Computed values

## SrAl2Ge2O8 (#147), (11-20) surface, 8.0 Å film
DFT-PBEsol results
E_vac − E_VBM: 5.76 eV

## M-GdTaO4, (010) surface, 5.5 Å film
DFT-HSE06 results
E_vac − E_VBM: 8.03 eV

## Cs3AuGe4 (#59), (100) surface, 10.7 Å film
r²SCAN+D3(BJ) results
E_vac − E_VBM: 2.45 eV

## Rb2NiS2, film, in (010) orientation,, about 11 Å thick (on the ordered crystal's own axes), with O for the outermost S
DFT-r2SCAN results
E_vac − E_VBM: 2.41 eV

## InGa4As5 (Cm), (010) surface, 6.1 Å film
DFT-HSE06 results
E_vac − E_VBM: 5.39 eV

## hexagonal perovskite CsVCl3, (11-20) surface, 10.8 Å film
r²SCAN+rVV10 results
remark: not the ground state
E_vac − E_VBM: 3.58 eV

## In2Ga2N3As (#160), (11-20) surface, 7.1 Å film
r²SCAN+D3(BJ)-ATM results
E_vac − E_VBM: 5.12 eV

## Pb3SSe2 (#11), (010) surface, 8.5 Å film
TASK results
E_vac − E_VBM: 4.70 eV

## MgIn2Se4 (#121), (101) surface, 10.3 Å film
DFT-HSE06 results
E_vac − E_VBM: 6.52 eV

## BiSeI (#11), 2D sheet, 3 layers
HSE06+D3 results
E_vac − E_VBM: 6.51 eV
expt.: BiSeI (Pnma): ionisation energy 6.3 eV (approximate, BiOI contamination on sample surface)

## LaSeF (P63/mmc), (11-20) surface, 8.4 Å film
DFT-HSE06 results
E_vac − E_VBM: 5.53 eV

## SnTeS4, 2D sheet
DFT-HSE06 results
E_vac − E_VBM: 6.40 eV

## B4 MgS, (11-20) surface, 18.1 Å film
DFT-r2SCAN results
E_vac − E_VBM: 6.76 eV

## SrGaAlSe4 (#125), (100) surface, 15.3 Å film
r²SCAN+D3(BJ)-ATM results
E_vac − E_VBM: 6.34 eV

## MgSnAt4, 2D sheet
DFT-PBEsol results
E_vac − E_VBM: 5.18 eV

## ZrSe2I2 (#12), 2D sheet, 2 layers
r²SCAN+D3(BJ) results
E_vac − E_VBM: 5.98 eV

## RbBS3 (P21/c), (001) surface, 8.4 Å film
DFT-PBEsol results
E_vac − E_VBM: 4.77 eV

## PdTeI (#131), (001) surface, 11.2 Å film
rMS-RPBEl results
E_vac − E_VBM: 5.23 eV

## CaSn2Se3 (#12), (010) surface, 19.0 Å film
DFT-r2SCAN results
E_vac − E_VBM: 5.00 eV

## CsMo3S3 (P63/m), (0001) surface, 8.8 Å film
DFT-r2SCAN results
E_vac − E_VBM: 4.12 eV

## PtSSe (#164), 2D sheet, 4 layers
r²SCAN+rVV10 results
E_vac − E_VBM: 5.79 eV

## Pt2SSe3, 2D sheet
WC results
remark: doubtful
E_vac − E_VBM: 5.90 eV

## V3PO7, (11-20) film, about 8 Å thick (on the ordered crystal's own axes), with Ti for the outermost V
DFT-PBEsol results
E_vac − E_VBM: 5.63 eV

## Sr2In2O5 (C2/m), (100) surface, 19.2 Å film
mBEEF results
E_vac − E_VBM: 4.25 eV